DFT results

near-interface V_O–N complex for a-Al2O3 on ZnO(11-20), in the amorphous Al2O3, 0.5 Å away from interface 1
functional: r2SCAN
remark: one site in one model; a lower structure may be missing; not checked against measurements
N binding energy Eb (free-atom reference, positive if bound, EF at the ZnO CBM): 3.48 eV

interstitial O in amorphous In-Zn oxide (In:Zn = 2:1), at a site where it rests at charge 0 as a peroxide ion, with O bonded to In at 2.21 Å, In at 2.37 Å, and O bonded to In at 2.18 Å, In at 2.18 Å, Fermi level at the conduction band minimum, against ½O2
functional: HISS
remark: a learned potential made the glass; not checked against measurements, and a related check on crystals missed; one site in one model; includes a lasting rearrangement of the glass
E_f (q = 0): 0.48 eV
E_f (q = -2): -1.65 eV

loss of one H atom from adsorbed CH2CHCCCHCHC to the Ir(100) surface, leaving CHCHCCCHCHC* and H*
functional: rev-vdW-DF2
remark: this method missed its lab check
ETS − EIS, with the adsorbed reactant as initial state: 0.33 eV

TiC [Fm-3m, no. 225], diffusion of interstitial P, host C pushed off its site and replaced by P in the relaxed initial state
functional: r2SCAN+rVV10 + harmonic transition-state theory on rescaled r2SCAN geometries and vibrations
remark: not checked against measurements; the lowest interstitial has a host atom off its site, which may take a high barrier to reach; in the undisturbed crystal it would dissolve less, bind to vacancies more strongly and perhaps move faster; a lower path may have been missed; most of the impurity would be trapped at vacancies, so a measured diffusivity would be lower; reaching this path from the most stable site may cost more
log10 of the diffusion coefficient in m²/s at 100 °C: -53.8
log10 of the diffusion coefficient in m²/s at 400 °C: -33.1
log10 of the diffusion coefficient in m²/s at 800 °C: -23.5
diffusion activation energy Q (from the slope of the Arrhenius plot at 400 °C): 3.44 eV
common logarithm of the diffusion frequency factor D₀ in m²/s at 400 °C: -7.3